Calculations on CH2 adsorbed on Mo(110) already carrying 6.2 I adatoms per square nanometre (supercell area of 1.12 nm²) with rev-vdW-DF2 yield a net Bader charge of the adsorbate of -0.76 e, a change in work function due to adsorption of -0.05 eV and a highest harmonic wavenumber of the adsorbate of 3000 cm⁻¹. With rev-vdW-DF2, we obtain for SiHI2 adsorbed on Si-terminated tetragonal WSi2(112) precovered with 8.0 Cl per nm² (1.24 nm² cell) (remark: the surface itself rearranges; the layer rearranges into a lower form than its reference; the layer has a lower arrangement that the search missed; may include a further rebuilding of the surface) a net Bader charge of the adsorbate of 0.03 e, a change in work function due to adsorption of -0.06 eV and a highest harmonic wavenumber of the adsorbate of 2140 cm⁻¹. Calculations on SiH2Cl2 adsorbed on the clean Ru(10-10) surface (non-dissociative adsorption, θ = 1.09 nm⁻²) with r2SCAN+rVV10 (remark: at best metastable, as a reacted form is lower in r2SCAN+rVV10) yield a net Bader charge of the adsorbate of 0.00 e and an adsorbate-induced work function change of -1.01 eV.